Computed values

Crystal  Symmetry  Case  Functional  Result
Sc0.625Y0.375AlO3  Pnma  random-alloy phase  DFT (r2SCAN)  alloy mixing energy E_mix 16.9 meV atom⁻¹; enthalpic interaction parameter 0.360 eV per shared site; crystallographic density Dx 4.70 g cm⁻³; excess volume over the linear Vegard interpolation between end members 0.3 %
Nb2Al0.25Ga0.75C  P63/mmc  random alloy  DFT (r2SCAN)  alloy mixing energy E_mix 2.5 meV atom⁻¹; enthalpic interaction parameter 0.053 eV per shared site; crystallographic density Dx 7.37 g cm⁻³; excess volume over the linear Vegard interpolation between end members 0.0 %
CdSiAsP  I-42d  random-alloy phase  DFT (r2SCAN)  alloy mixing energy E_mix 5.3 meV atom⁻¹; enthalpic interaction parameter 0.043 eV per shared site; crystallographic density Dx 4.54 g cm⁻³; excess volume over the linear Vegard interpolation between end members -0.1 %
V1.5Ti0.5O3  C2/c  random alloy  r²SCAN+U  alloy mixing energy E_mix -27.0 meV atom⁻¹; enthalpic interaction parameter -0.360 eV per shared site; net spin magnetization 0.00 μB/atom; crystallographic density Dx 4.80 g cm⁻³; excess volume over the linear Vegard interpolation between end members -0.3 %
Pt0.25Pd0.75S  P42/m  random alloy  DFT (r2SCAN)  alloy mixing energy E_mix -2.3 meV atom⁻¹; enthalpic interaction parameter -0.025 eV per shared site; crystallographic density Dx 7.69 g cm⁻³; excess volume over the linear Vegard interpolation between end members 0.1 %
Mo0.375W0.625O3  P21/c  random-alloy phase  DFT (r2SCAN)  alloy mixing energy E_mix 2.8 meV atom⁻¹; enthalpic interaction parameter 0.048 eV per shared site; crystallographic density Dx 6.18 g cm⁻³; excess volume over the linear Vegard interpolation between end members -0.3 %
(Ga0.979Dy0.021)2O3  C2/m  random-alloy phase  DFT (r2SCAN)  alloy mixing energy E_mix 6.6 meV atom⁻¹; enthalpic interaction parameter 0.808 eV per shared site; crystallographic density Dx 5.99 g cm⁻³; excess volume over the linear Vegard interpolation between end members 0.4 %
Y0.25La0.75CoO3  Pnma  random-alloy phase  r²SCAN+U  alloy mixing energy E_mix 18.6 meV atom⁻¹; enthalpic interaction parameter 0.497 eV per shared site; net spin magnetization 0.00 μB/atom; crystallographic density Dx 6.60 g cm⁻³; excess volume over the linear Vegard interpolation between end members 2.2 %